{"compound": "amorphous InGaZnO4 of low density (4.75 g/cm³)", "system": "Ga atom (bonded to 4 O at 1.80 to 1.90 Å), defect-free, quenched sample 6", "method": "r2SCAN", "remark": "such values missed their lab check; a learned potential made the glass", "gallium-71 quadrupolar coupling C_Q [MHz]": -18.2, "EFG asymmetry parameter η": 0.08}
{"compound": "am-Ga2O3", "system": "Ga atom (bonded to 4 O; to 6 O without the defect; 2.93 Å from the defect) at interstitial H (charge +1; as a hydroxyl; nearest metals Ga at 2.5 Å, Ga at 2.6 Å, Ga at 2.9 Å, Ga at 3.0 Å and Ga at 3.3 Å)", "method": "r2SCAN", "remark": "such values missed their lab check; a learned potential made the glass", "gallium-71 quadrupolar coupling C_Q [MHz]": -20.9, "EFG asymmetry parameter η": 0.61}
{"compound": "amorphous In-Ga-Zn-O (In:Ga:Zn = 1:3:2)", "system": "Ga atom (bonded to 4 O; 3.43 Å from the defect) at an O vacancy (charge +2; the missing O was bonded to 1 In, 1 Ga and 1 Zn; nearest metals Zn at 2.4 Å, In at 2.9 Å, Ga at 3.2 Å, Ga at 3.3 Å and Ga at 3.4 Å)", "method": "HSE06 on r2SCAN geometries", "remark": "such values missed their lab check; a learned potential made the glass", "gallium-71 quadrupolar coupling C_Q [MHz]": -14.1}